When Co2CrMn [P4/mmm] is calculated with r2SCAN, the main component V_zz of the EFG tensor at Cr is -2.23 ×10²¹ V/m², the Cr quadrupolar asymmetry parameter η_Q is 0.00, the Cr quadrupolar coupling magnitude is 8.08 MHz, the position of the highest-frequency peak in the chromium NQR spectrum is 4.04 MHz, the main component V_zz of the EFG tensor at Mn is -3.03 ×10²¹ V/m² and the Mn quadrupolar asymmetry parameter η_Q is 0.00. We ran r2SCAN on AlAsO4 [P3121] and found that its main component V_zz of the EFG tensor at Al is 0.72 ×10²¹ V/m², its Al quadrupolar asymmetry parameter η_Q is 0.57, its Al quadrupolar coupling magnitude is 2.56 MHz, its position of the highest-frequency peak in the aluminum NQR spectrum is 0.726 MHz, its main component V_zz of the EFG tensor at As is 1.37 ×10²¹ V/m² and its As quadrupolar asymmetry parameter η_Q is 0.85. We ran r2SCAN+rVV10 on AuCs2NbS4 [Fddd] and found that its main component V_zz of the EFG tensor at Cs is 6.00 ×10²¹ V/m², its Cs quadrupolar asymmetry parameter η_Q is 0.99, its Cs quadrupolar coupling magnitude is 0.497 MHz, its position of the highest-frequency peak in the cesium NQR spectrum is 0.095 MHz, its main component V_zz of the EFG tensor at Nb is -2.67 ×10²¹ V/m² and its Nb quadrupolar asymmetry parameter η_Q is 0.89. When CoO6Si2Zn [C2/c] is calculated with r2SCAN+U, the main component V_zz of the EFG tensor at Zn is -9.49 ×10²¹ V/m², the Zn quadrupolar asymmetry parameter η_Q is 0.34, the Zn quadrupolar coupling magnitude is 28.0 MHz, the position of the highest-frequency peak in the zinc NQR spectrum is 8.22 MHz, the main component V_zz of the EFG tensor at Co is 9.50 ×10²¹ V/m² and the Co quadrupolar asymmetry parameter η_Q is 0.42. When CaF6Ge2 [C2/c] is calculated with r2SCAN, the main component V_zz of the EFG tensor at Ca is 1.89 ×10²¹ V/m², the Ca quadrupolar asymmetry parameter η_Q is 0.81, the Ca quadrupolar coupling magnitude is 1.86 MHz, the position of the highest-frequency peak in the calcium NQR spectrum is 0.371 MHz, the main component V_zz of the EFG tensor at Ge is -18.2 ×10²¹ V/m² and the Ge quadrupolar asymmetry parameter η_Q is 0.03. When K4NpS8Y3 [R-3m] is calculated with r2SCAN+rVV10, the main component V_zz of the EFG tensor at Y is 2.10 ×10²¹ V/m² and the Y quadrupolar asymmetry parameter η_Q is 0.14. We ran r2SCAN on As3CaRh6Sb [P-6m2] and found that its main component V_zz of the EFG tensor at Ca is -0.98 ×10²¹ V/m², its Ca quadrupolar asymmetry parameter η_Q is 0.00, its Ca quadrupolar coupling magnitude is 0.969 MHz, its position of the highest-frequency peak in the calcium NQR spectrum is 0.208 MHz, its main component V_zz of the EFG tensor at Sb is -1.65 ×10²¹ V/m² and its Sb quadrupolar asymmetry parameter η_Q is 0.00. When Li2CuAl2 [R-3m] is calculated with r2SCAN, the main component V_zz of the EFG tensor at Li is -0.08 ×10²¹ V/m², the Li quadrupolar asymmetry parameter η_Q is 0.00, the Li quadrupolar coupling magnitude is 0.078 MHz, the position of the highest-frequency peak in the lithium NQR spectrum is 0.039 MHz, the main component V_zz of the EFG tensor at Cu is -0.29 ×10²¹ V/m² and the Cu quadrupolar asymmetry parameter η_Q is 0.00. When NiSb5Ti10 [I422] is calculated with r2SCAN, the main component V_zz of the EFG tensor at Ni is 3.86 ×10²¹ V/m², the Ni quadrupolar asymmetry parameter η_Q is 0.00, the Ni quadrupolar coupling magnitude is 15.1 MHz and the position of the highest-frequency peak in the nickel NQR spectrum is 7.57 MHz. When Au3Ga5Sr2 [Ibam] is calculated with r2SCAN, the main component V_zz of the EFG tensor at Sr is 2.65 ×10²¹ V/m², the Sr quadrupolar asymmetry parameter η_Q is 0.25, the Sr quadrupolar coupling magnitude is 19.6 MHz and the position of the highest-frequency peak in the strontium NQR spectrum is 3.25 MHz. When Ag3PdSr2 [Pmm2] is calculated with r2SCAN, the main component V_zz of the EFG tensor at Pd is 4.66 ×10²¹ V/m², the Pd quadrupolar asymmetry parameter η_Q is 0.08, the Pd quadrupolar coupling magnitude is 74.3 MHz and the position of the highest-frequency peak in the palladium NQR spectrum is 22.3 MHz. We ran r2SCAN+rVV10 on Cl6K2Ta [Fm-3m] and found that its main component V_zz of the EFG tensor at K is -0.29 ×10²¹ V/m², its K quadrupolar asymmetry parameter η_Q is 0.00, its K quadrupolar coupling magnitude is 0.418 MHz, its position of the highest-frequency peak in the potassium NQR spectrum is 0.209 MHz, its main component V_zz of the EFG tensor at Ta is -26.3 ×10²¹ V/m² and its Ta quadrupolar asymmetry parameter η_Q is 0.00. We ran r2SCAN+rVV10 on AuPSn3 [P21/m] and found that its main component V_zz of the EFG tensor at P is 2.49 ×10²¹ V/m² and its P quadrupolar asymmetry parameter η_Q is 0.51. We ran r2SCAN on KYSiS4 [P21] and found that its main component V_zz of the EFG tensor at Si is -1.08 ×10²¹ V/m² and its Si quadrupolar asymmetry parameter η_Q is 0.58. We ran r2SCAN+rVV10 on Cs2LiNbSe4 [Fddd] and found that its main component V_zz of the EFG tensor at Cs is 2.58 ×10²¹ V/m², its Cs quadrupolar asymmetry parameter η_Q is 0.09, its Cs quadrupolar coupling magnitude is 0.214 MHz, its position of the highest-frequency peak in the cesium NQR spectrum is 0.046 MHz, its main component V_zz of the EFG tensor at Li is -0.046 ×10²¹ V/m² and its Li quadrupolar asymmetry parameter η_Q is 0.35. We ran r2SCAN on Ge4Mg2Pt4Sr [I-42m] and found that its main component V_zz of the EFG tensor at Sr is 3.45 ×10²¹ V/m², its Sr quadrupolar asymmetry parameter η_Q is 0.00, its Sr quadrupolar coupling magnitude is 25.5 MHz, its position of the highest-frequency peak in the strontium NQR spectrum is 4.24 MHz, its main component V_zz of the EFG tensor at Mg is -3.04 ×10²¹ V/m² and its Mg quadrupolar asymmetry parameter η_Q is 0.94.